Simulation summary

Compound, Case, Functional, Remark, ¹¹⁵In C_Q [MHz]
amorphous phase of InGaZnO4 (3 K/ps quench), "In atom (bonded to 6 O; 2.81 Å from the defect) at an O vacancy holding two H (charge +2; as one H on metal and a hydroxyl; the missing O was bonded to 3 Ga; nearest metals Ga at 1.6 Å, Ga at 2.1 Å, Ga at 2.7 Å, Ga at 2.9 Å and In at 3.4 Å)", HSE06 on r²SCAN geometries, "such values missed their lab check, which had only other elements; a learned potential made the glass; includes a lasting rearrangement of the glass", -183
"amorphous mixed oxide of indium, gallium and zinc in the atomic proportions 3:1:2", "In atom (bonded to 5 O; 3.00 Å from the defect) at interstitial H (charge -1; as a hydroxyl; nearest metals Zn at 2.3 Å, In at 2.4 Å, In at 2.7 Å, In at 2.8 Å and In at 3.0 Å)", HSE06 on r²SCAN geometries, "such values missed their lab check, which had only other elements; a learned potential made the glass; metals trap two of the electrons, and in HSE06 such forms are almost never as stable as charge +1; includes a lasting rearrangement of the glass; the sign means little, as η is near 1", 234